TaMnRuGa [F-43m], neutral Ga-on-Ru antisite defect, 32-atom simulation cell
functional: DFT (r2SCAN)
mean density of states in a window of roughly ±0.4 eV centred on EF: 0.521 states/eV per atom
spin polarization around the Fermi energy: -72.28 %
total magnetic moment per cell: 6.989 μB
largest local magnetic moment (spin contribution): 2.618 μB

Ti2NbSn [P4/mmm], neutral Ti-on-Sn antisite, 32-atom cell
functional: DFT (r2SCAN)
mean density of states in a window of roughly ±0.4 eV centred on EF: 0.935 states/eV per atom

BaSr2Cu3As3 [R32]
functional: PBEsol+D3
mean density of states in a window of roughly ±0.4 eV centred on EF: 0.249 states/eV per atom

Nb4TaIr11 [Ama2], dopants on mutually distant sites
functional: mBEEF
mean density of states in a window of roughly ±0.4 eV centred on EF: 0.486 states/eV per atom

Sc3FeRu2Si3 [Amm2]
functional: r2SCAN+SOC
mean density of states in a window of roughly ±0.4 eV centred on EF: 0.368 states/eV per atom
largest local magnetic moment (spin contribution): 1.135 μB
max. abs. orbital moment on a single atom: 0.018 μB

Cs2TcCl4I2 [I4/mmm], neutral Tc vacancy, 36-atom cell
functional: hybrid DFT (HSE06)
mean density of states in a window of roughly ±0.4 eV centred on EF: 0.234 states/eV per atom

La6Sn2Te3S [P-1], neutral La vacancy (next to 3 Sn and 3 Te), 36-atom cell
functional: r2SCAN+rVV10
mean density of states in a window of roughly ±0.4 eV centred on EF: 0.393 states/eV per atom

Cu3Au-type CrPt3, substitutional Au impurity at the Pt site, 1 out of 24
functional: DFT (r2SCAN)
mean density of states in a window of roughly ±0.4 eV centred on EF: 1.087 states/eV per atom
spin polarization around the Fermi energy: 49.95 %
total magnetic moment per cell: 23.7 μB
largest local magnetic moment (spin contribution): 3.200 μB